Simulation summary

Crystal  Symmetry  Case  Theory  Remark  Result  expt.
Zn3SSe2  P-3m1  -  r2SCAN  -  formation energy -0.56 eV/atom  -
Co2PtPd  Pmmm  +1.5% biaxial strain in the (001) plane  LDA  -  net magnetic moment 1.08 μB/atom  -
CsScHf2O6  P4/mmm  -  PBE  doubtful  mean electron effective mass 0.94 m_e  -
Zr2VRu3Si3  Amm2  -  PBEsol  -  lattice constant a 3.634 Å; lattice constant b 11.11 Å; lattice constant c 6.621 Å; density 7.714 g/cm³; mean distance to the nearest neighbour 2.507 Å  -
ZnCdSi  Fmmm  -  PBEsol  -  formation energy 0.29 eV/atom  -
GeSi5N8  R-3m  +0.75% biaxial strain in the (0001) plane  HSE06@PBE  -  calculated smallest direct gap 3.638 eV  -
anatase TiO2  I41/amd  -  PBE  -  formation energy -3.03 eV/atom  formation enthalpy = -941.4 kJ/mol (anatase, 298 K)
GeSi3  P3m1  -1.2% biaxial strain in the (0001) plane  PBE  -  lowest optical phonon at the zone centre (negative if imaginary) 87.47 cm⁻¹  -